Computed values

With LAK ΔSCF on r2SCAN geometries, we obtain for an O atom (of a hydroxyl; neighbours Zn at 1.96 Å (which has 4 O), Ga at 2.01 Å (4 O); H at 0.980 Å; 0.98 Å from the defect) at interstitial H (charge -1; as a hydroxyl; nearest metals Ga at 2.6 Å, Zn at 2.6 Å, Zn at 2.7 Å, In at 3.0 Å and Ga at 3.2 Å) in amorphous InGaZnO4 (remark: a learned potential made the glass; it may ionize in a larger cell; metals trap two of the electrons, and in HSE06 such forms are almost never as stable as charge +1; includes a lasting rearrangement of the glass; without the cell's charged background, about 0.2 eV higher per unit of positive charge) a core-electron binding energy shift ΔCEBE of O 1s from the O mean in the defect-free film of 0.50 eV.